Simulation summary

formula, space group, functional, result
ordered BaIn1.5Ga0.5, Cm, DFT (r2SCAN), plasma frequency 2.17 eV; rms Fermi velocity 5.41 ×10⁵ m/s; resistivity times mean free path 59.6 ×10⁻¹⁶ Ω m²; lowest plasma frequency 1.74 eV; highest plasma frequency 2.64 eV; resistivity times mean free path along best axis 42.1 ×10⁻¹⁶ Ω m²
Mg4SiS6, Cc, DFT (r2SCAN), hole mass (at 2° from a) 0.69 m_e; hole mass (along b) 1.4 m_e; hole mass (at 2° from the normal to the ab plane) 6.0 m_e